Simulation summary

Q: What does DFT-HSE06 give for rhombohedral Cd₂Zn₅S₇ in R3m, #160?
A: The calculated smallest direct gap is 2.582 eV.

Q: What does DFT-PBEsol give for rhombohedral TaW₂N₃ in R32, #155?
A: The lowest optical phonon at the zone centre (negative if imaginary) is 144.5 cm⁻¹, the resistivity from phonons at 300 K (in the basal plane) is 24.04 μΩ cm, the resistivity from phonons at 300 K (along c) is 20.73 μΩ cm, the electron-phonon coupling constant λ is 1.024 and the electrons' mean free path at 300 K is 3.166 nm.

Q: What does SevenNet-l3i5+D3(BJ) (machine-learned potential) give for trigonal IrSF in P3m1, #156 (at 4 GPa)?
A: The lowest optical phonon at the zone centre (negative if imaginary) is 180.7 cm⁻¹.

Q: What does PBEsol+D3(BJ) give for cubic Mg₆SnO₈ in Fm3̄m, #225?
A: The static permittivity is 9.3.

Q: What does PBE0 give for rhombohedral ordered Ga₀.₂In₀.₈As₀.₆P₀.₄ in R3m, #160?
A: The calculated smallest direct gap is 1.136 eV.

Task: estimate the DFT-PBEsol result for tetragonal Li₂AuH₅ in I4mm, #107 (remark: without LO-TO splitting).
Answer: top optical phonon 1987 cm-1

Task: estimate the DFT-r2SCAN result for trigonal TiMoC in P31m, #157.
Answer: phonon-limited resistivity at 300 K 95.1 μΩ cm

Task: estimate the DFT-HSE06 result for BaCdBiH in P3m1 (on the lattice of BaMgBiH).
Answer: mean distance to the nearest neighbour 2.377 Å and mean distance from the Cd site to its first shell of neighbours 1.907 Å